SevenNet-0 (machine-learned potential) run on LiYSeTe (R3m) finished: formation energy = -1.51 eV/atom
GGA-PBEsol run on InAu2AsS4 (P1), at 6 GPa finished: lowest zone-centre optic mode frequency (negative when imaginary) = 44.07 1/cm
HSE run on CsCl-type InPd, -1% (111) biaxial strain finished: DOS near E_F (about ±0.2 eV) = 0.260 states/eV per atom, mean magnitude of the group velocity on the Fermi surface = 13.11 10⁵ m/s, strain energy per atom = 2.895 meV per atom, average in-plane normal stress (+ tensile, − compressive) = -2.470 GPa
PET-OMAD-S (machine-learned potential) run on Li4Sb2Sr (#166) finished: lowest zone-centre optic mode frequency (negative when imaginary) = 64.09 1/cm, κ_l,avg (300 K) = 2.348 W m⁻¹ K⁻¹, κ_ph(300 K) perpendicular to the c axis = 2.611 W m⁻¹ K⁻¹, lattice contribution to the c-axis thermal conductivity at 300 K = 1.821 W m⁻¹ K⁻¹, lattice thermal conductivity (κ_xx + κ_yy + κ_zz)/3 at 300 K with one isotope per element = 2.359 W m⁻¹ K⁻¹
SevenNet-l3i5 (machine-learned potential) run on HfN2TiZr2 (#6) finished: formation energy = -1.27 eV/atom
HISS run on Cd2Pb2S3Se (#5) finished: calculated lowest direct bandgap = 2.207 eV, directionally averaged hole effective mass (harmonic mean) = 0.354 m₀
EAM (force field) run on Ag3CuTi2 (#187), +1.5% (11-20) biaxial strain (remark: without LO-TO splitting) finished: highest phonon wavenumber at q = 0 (without LO–TO splitting) = 272 1/cm
WC run on AuGa2La3 (#123), -1.5% (001) biaxial strain finished: DOS near E_F (about ±0.2 eV) = 0.986 states/eV per atom
HISS run on AgCdY2 (#123), +1.2% (001) biaxial strain finished: V/N = 25.8 Å³/atom
PET-OMat-S (machine-learned potential) run on Al4AsPSb2 (#156) finished: lowest zone-centre optic mode frequency (negative when imaginary) = 40.47 1/cm, κ_l,avg (300 K) = 19.28 W m⁻¹ K⁻¹, κ_ph(300 K) perpendicular to the c axis = 23.06 W m⁻¹ K⁻¹, lattice contribution to the c-axis thermal conductivity at 300 K = 11.74 W m⁻¹ K⁻¹, lattice thermal conductivity (κ_xx + κ_yy + κ_zz)/3 at 300 K with one isotope per element = 19.45 W m⁻¹ K⁻¹
r²SCAN run on Cu8NbV (#65) (remark: without LO-TO splitting) finished: highest phonon wavenumber at q = 0 (without LO–TO splitting) = 292 1/cm
N12 run on Lu2S7Si2 (#12) (remark: doubtful: it includes the strain energy of another functional's geometry) finished: formation energy = -1.06 eV/atom
HSE run on LaInS3 (Pnma) finished: calculated band gap = 2.45 eV
GGA-PBEsol run on Al2GaIn2P5 (#119) finished: lowest zone-centre optic mode frequency (negative when imaginary) = 58.22 1/cm, orientationally averaged electronic relative permittivity ε_r,∞ = 9.816, mean long-wavelength refractive index = 3.133
N12 run on As4BeSi2Zn (#82) (remark: without LO-TO splitting) finished: highest phonon wavenumber at q = 0 (without LO–TO splitting) = 545 1/cm
rVV10 run on F2O6P2Zr (#164), +3% (0001) biaxial strain finished: lowest zone-centre optic mode frequency (negative when imaginary) = 64.58 1/cm